Simulation summary

LaVB4 in P6/mmm
functional: r2SCAN
boron 2p occupation number per atom: 2.5
normalized first moment of the occupied B 2p projected density of states about EF: -4.64 eV

LaPdCuGa2 in P4/nmm
functional: r2SCAN
lanthanum 5d occupation number per atom: 2.1
normalized first moment of the occupied La 5d projected density of states about EF: -2.36 eV
lanthanum 4f occupation number per atom: 0.2
normalized first moment of the occupied La 4f projected density of states about EF: -1.74 eV
palladium 4d occupation number per atom: 9.2
normalized first moment of the occupied Pd 4d projected density of states about EF: -3.50 eV

MgNbNi2 in Fm-3m, cubic
functional: r2SCAN
niobium 4d occupation number per atom: 4.6
normalized first moment of the occupied Nb 4d projected density of states about EF: -2.70 eV
nickel 3d occupation number per atom: 8.9
normalized first moment of the occupied Ni 3d projected density of states about EF: -2.19 eV

Sr2BiInTe5 in Cmc21, orthorhombic
functional: r2SCAN+rVV10
bismuth 6s occupation number per atom: 2.0
occupied Bi 6s band center relative to the valence band maximum: -10.50 eV
bismuth 6p occupation number per atom: 2.5
indium 5s occupation number per atom: 1.1
occupied In 5s band center relative to the valence band maximum: -5.93 eV
indium 5p occupation number per atom: 1.8